Calculated properties

compound & symmetry & method & remark & formation enthalpy [eV per atom] \\
\hline
RuCu & Pm$\bar{3}$m, #221 & DFT (PBE) & doubtful: it includes the strain energy of another functional's geometry & 0.47 \\